Q: What does DFT (PBEsol) give for cubic perovskite SrZrO3?
A: The energy difference ΔE with respect to the Imma phase is 49.52 meV atom⁻¹.

Task: estimate the r2SCAN meta-GGA result for LaTiNO2 in I212121 (remark: doubtful: it includes the strain energy of another functional's geometry).
Answer: energy difference ΔE with respect to the Imma phase -51.33 meV atom⁻¹

Q: What does MEAM (force field) give for CoFe in Cmmm?
A: The energy difference ΔE with respect to the Imma phase is 5.45 meV atom⁻¹.

Task: estimate the DFT-LDA result for MgAl2O4 spinel in Fd-3m (remark: doubtful: it includes the strain energy of another functional's geometry).
Answer: energy difference ΔE with respect to the Imma phase -44.03 meV atom⁻¹